| formula | system | method | remark | ionisation potential at the positive polar surface [eV] | ionisation energy at the polarisation's negative face [eV] | EA of the positively polarized surface [eV] | Eea (negatively polarised face) [eV] | computed band gap (counting any surface states) [eV] |
|---|---|---|---|---|---|---|---|---|
| free-standing HfO2 slab (parent phase: polar orthorhombic Pca21, orientation: (001), cation layers: 6) | polar axis c, 1×2 cell, with 2 × (OH⁻ added on the positive face and H⁺ added on the negative face), doped with 1 Zr for Hf per 52 Å² cell, dopants in the outermost cation layer at the polarization's positive face | one-shot HSE06 on r2SCAN+rVV10 orbitals and geometries | not checked against measurements; sensitive to the arrangement of H; the k-mesh can miss a band edge | 7.67 | 6.57 | 2.42 | 1.32 | 5.25 |